Computed values

Crystal; Space group; System; Method; Remark; ΔE_f [eV]
TiMoC2 (titanium molybdenum carbide); R-3m, No. 166; neutral titanium-on-molybdenum antisite defect, 28-atom cell, from the pure elements; SCAN; doubtful: it includes the strain energy of another functional's geometry; -2.18
BiSbS3; -; neutral antimony-on-sulfur antisite defect (next to 1 Bi and 2 Sb) in a sheet, 20-atom cell, from the pure elements; AM05; doubtful: it includes the strain energy of another functional's geometry; 1.28
CoNiSi4 (cobalt nickel silicide); P4/mmm, No. 123; neutral nickel-on-silicon antisite defect, 24-atom cell, from the pure elements; MACE-MPA-0 (machine-learned potential); -; 0.30
ordered W0.5Mo0.5Ge0.25Si1.75; Pm, No. 6; neutral missing silicon atom (site 1 of 7), 24-atom cell, from the pure elements; PET-OMAD-S (machine-learned potential); -; 2.12
Si5C3; P-43m; neutral C vacancy, 32-atom cell, C-rich; PET-OMat-S (machine-learned potential); -; -0.20
hP12-WB2; P63/mmc; neutral B vacancy (site 1 of 3), 48-atom cell, B-rich; revTPSS; doubtful: it includes the strain energy of another functional's geometry; 2.77
rock-salt PbSe; Fm-3m; neutral Se vacancy, 32-atom cell, Se-rich; PET-MAD-S 1.6 (machine-learned potential); -; 2.87
KFe2As2 (potassium iron arsenide); I4/mmm, No. 139; neutral missing arsenic atom, 25-atom cell, from the pure elements; LDA; -; 3.14
LaYB4C4; P4/m, No. 83; neutral lanthanum-on-yttrium antisite defect, 40-atom cell, from the pure elements; PET-OMAD-S (machine-learned potential); -; 0.78
cadmium silicon diarsenide; R3m, No. 160; neutral missing silicon atom, 28-atom cell, from the pure elements; PBE+D3; -; -0.34
ordered W0.25Mo0.75SSe; Pm, No. 6; neutral missing selenium atom (site 4 of 4), 24-atom cell, from the pure elements; rev-vdW-DF2; -; 2.73
ZrMoN2 (zirconium molybdenum nitride); P-6m2, No. 187; neutral missing nitrogen atom (next to 3 Mo and 2 Zr), 32-atom cell, from the pure elements; GGA-PBEsol; -; 1.84
ordered Al0.875Ga0.125P0.5As0.5; Pmm2, No. 25; neutral arsenic-on-phosphorus antisite defect (next to 4 Al), 32-atom cell, from the pure elements; GGA-PBE; -; 0.27
Mg5ZnO6 (magnesium zinc oxide); C2/m, No. 12; neutral missing oxygen atom (next to 6 Mg), 36-atom cell, from the pure elements; PBEsol+D3(BJ); doubtful: it includes the strain energy of another functional's geometry; 7.10
CoNi3Si8 (cobalt nickel silicide); Pmmm, No. 47; neutral missing silicon atom (next to 4 Ni), 24-atom cell, from the pure elements; PET-OMat-S (machine-learned potential); -; 1.35
LiFeP (lithium iron phosphide); P4/nmm, No. 129; neutral missing lithium atom, 24-atom cell, from the pure elements; GGA-PBEsol; -; 1.73
TaNbCN; R3m, No. 160; neutral missing nitrogen atom, 28-atom cell, from the pure elements; GGA-PBEsol; -; 1.56
germanium(IV) oxide; P4_32_12, No. 96; neutral missing germanium atom, 24-atom cell, O-rich; GGA-PBE; -; 6.46
Ti2CN; R-3m, No. 166; neutral missing carbon atom, 28-atom cell, from the pure elements; WC; doubtful: it includes the strain energy of another functional's geometry; 0.99
Mo2SSe3; P3m1; neutral Mo vacancy (next to 6 Se), under -1% of biaxial strain in the (0001) plane, 24-atom cell, from the pure elements; SCAN; doubtful: it includes the strain energy of another functional's geometry; 5.27
Li2AgAl intermetallic; F-43m, No. 216; neutral silver-on-aluminum antisite defect, 32-atom cell, from the pure elements; LDA; doubtful: it includes the strain energy of another functional's geometry; 0.37
Ti2SnN3Br; P4/mmm, No. 123; neutral missing nitrogen atom (5-fold site), 28-atom cell, from the pure elements; PET-MAD-S 1.6 (machine-learned potential); -; 2.88
PbGeC2; P-4m2, No. 115; neutral missing carbon atom, 32-atom cell, from the pure elements; revPBE+D3(BJ); doubtful: it includes the strain energy of another functional's geometry; 0.03
LaZnPO; P4/nmm, No. 129; neutral missing oxygen atom, under -2.4% of biaxial strain in the (001) plane (on the ordered crystal's own axes), 32-atom cell, from the pure elements; WC; doubtful: it includes the strain energy of another functional's geometry; 6.30